First-principles data

With PET-OMAD-S (machine-learned potential), we obtain for AlGeSiO$_6$ in P2, #3 (under biaxial strain of +1.6% in the (001) plane) a strain energy of 2.321 meV/atom and an average in-plane stress (tensile positive) of 1.527 GPa. With GGA-PBEsol, we obtain for In$_3$Cu$_4$Au in P$\bar{6}$m2, #187 an E$_{form}$ of 0.19 eV per atom. Calculations on rock-salt calcium sulfide in Fm$\bar{3}$m, #225 (under biaxial strain of +1.2% in the (111) plane) with GGA-PBE yield a strain energy of 2.289 meV/atom and an average in-plane stress (tensile positive) of 1.305 GPa. Calculations on ordered Si$_{0.5}$Ge$_{0.5}$ in Pmma, #51 with GFN1-xTB (tight binding) yield a Hill shear modulus of 38.70 GPa and a Hill Young's modulus E$_H$ of 99.48 GPa. Calculations on a two-dimensional crystal of MoW$_2$Te$_6$ with HSE06@PBE yield a conduction band minimum below the vacuum level of 3.19 eV. Calculations on WS3 in P6/mmm (at 8 GPa) with GGA-PBEsol yield an electronic DOS in a window of about ±0.4 eV centered on the Fermi energy of 0.534 states/eV per atom. Calculations on MoWV$_2$Si$_8$ in Cmm2, #35 with r²SCAN yield a mean atomic volume of 13.0 Å³/atom. Calculations on TaBiCa$_2$O$_6$ in Pmm2, #25 with revPBE yield a mean atomic volume of 17.8 Å³/atom. Calculations on sodium nickel oxide in P$\bar{1}$, #2 with PBE+U yield a net magnetization of 0.00 Bohr magnetons per atom. Calculations on Rb$_{5}$LiSe$_{3}$ in P-62m (at 2 GPa) with PET-MAD-S 1.6 (machine-learned potential) yield a mean atomic volume of 33.9 Å³/atom. With MACE-MPA-0 (machine-learned potential), we obtain for SnAu$_2$Ag in Pmm2, #25 a lowest zone-center optical phonon frequency (negative if imaginary) of 23.36 cm⁻¹. With PET-OMat-S (machine-learned potential), we obtain for zinc sulfate in F$\bar{4}$3m, #216 (at 4.5 gigapascals) a lowest zone-center optical phonon frequency (negative if imaginary) of -165.8 cm⁻¹. Calculations on Hg3S2Se in I-4m2 with PBE+D3(BJ) yield a mean atomic volume of 27.3 Å³/atom. With GGA-PBEsol, we obtain for Al$_6$TaTi in Cmmm, #65 (-3% biaxial strain parallel to (001), zero out-of-plane strain) an average nearest-neighbor distance ⟨d$_{NN}$⟩ of 2.620 Å, a shortest Ti nearest-neighbour distance of 2.620 Å and a distance from Ti to its farthest first-shell neighbor of 2.796 Å. Calculations on MgCdZn2O4 in Cm with MACE-MPA-0 (machine-learned potential) yield an E$_{form}$ of -1.74 eV per atom. Calculations on titanium orthosilicate in Cmmm, #65 (uniaxial [100] strain of +0.8%) with GGA-PBE (remark: doubtful) yield an average electronic part of the relative permittivity of 5.760. With rVV10, we obtain for PtPdSe$_4$O$_{10}$ in P$\bar{1}$, #2 a distance from Pd to its farthest first-shell neighbor of 2.065 Å. With rigid-ion Morse (force field), we obtain for cubic barium titanate (+1.5% shear deformation between [110] and [001]) a lowest zone-center optical phonon frequency (negative if imaginary) of 187.3 cm⁻¹. Calculations on AlGa$_3$As$_3$Sb in Pmm2, #25 with LDA yield a cell parameter a of 4.053 Å, a lattice parameter b of 4.054 Å, a c-axis lattice parameter of 11.43 Å, a crystal density of 5.152 g/cc and an average nearest-neighbor distance ⟨d$_{NN}$⟩ of 2.463 Å. Calculations on PtCo$_4$Fe$_3$ in Cmmm, #65 (+2.4% strain along the [001] axis, no transverse cell relaxation) with GGA-PBEsol yield an average nearest-neighbor distance ⟨d$_{NN}$⟩ of 2.451 Å, a shortest Pt nearest-neighbour distance of 2.483 Å and a distance from Pt to its farthest first-shell neighbor of 2.718 Å. With GLLB-SC, we obtain for B1 rubidium fluoride an effective mass of electrons of 0.54 m_e. Calculations on NiAs$_2$S$_6$ in P$\bar{3}$1m, #162 with RPBE yield an E$_{form}$ of 0.19 eV per atom. Calculations on TiZr$_2$S$_6$ in P$\bar{3}$m1, #164 with GGA-PBE yield an E$_{form}$ of -1.17 eV per atom. With MACE-MPA-0 (machine-learned potential), we obtain for NiIrSi$_2$ in Pmn2$_1$, #31 (+0.75% shear deformation between [100] and [001]) a strain energy of 0.287 meV/atom and a τ of 0.914 GPa.